When a sheet of NbSnS4 is calculated with WC, the DOS near E_F (about ±0.2 eV) is 0.445 states/eV per atom.
When B11 TiAg in P4/nmm is calculated with r2SCAN, the DOS near E_F (about ±0.2 eV) is 0.577 states/eV per atom.
When BaFe2HfO6 in P4/mmm is calculated with LDA, the DOS near E_F (about ±0.2 eV) is 0.523 states/eV per atom, the spin polarization near the Fermi level is -50.75 % and the max. atomic spin moment m_s is 1.689 μB.
When rhombohedral Al1 As2 Cu1 Li2 in R3m (at 2.5 GPa) is calculated with PBEsol, the DOS near E_F (about ±0.2 eV) is 0.069 states/eV per atom.
When TiWCP in P-6m2 (+0.5% uniaxial strain along [0001]) is calculated with LAK, the DOS near E_F (about ±0.2 eV) is 0.388 states/eV per atom.
We ran r2SCAN+rVV10 on MoSn2S6 in C2/m (+1% uniaxial strain along [100]) and found that its DOS near E_F (about ±0.2 eV) is 0.242 states/eV per atom, its spin polarization near the Fermi level is 35.71 % and its max. atomic spin moment m_s is 1.397 μB.
We ran PBEsol on Co2ZrSnH6 in Amm2 (+1.6% biaxial strain in the (001) plane, other dimensions held) and found that its DOS near E_F (about ±0.2 eV) is 0.474 states/eV per atom, its spin polarization near the Fermi level is -5.48 %, its max. atomic spin moment m_s is 0.344 μB, its elastic strain energy is 3.524 meV/atom and its half-trace of the in-plane stress tensor (compression negative) is 4.428 GPa.
We ran rSCAN on orthorhombic C2 Ta1 W1 in Pmm2 (under biaxial strain of +2% in the (001) plane) and found that its DOS near E_F (about ±0.2 eV) is 0.616 states/eV per atom and its average Fermi velocity is 3.737 10⁵ m/s.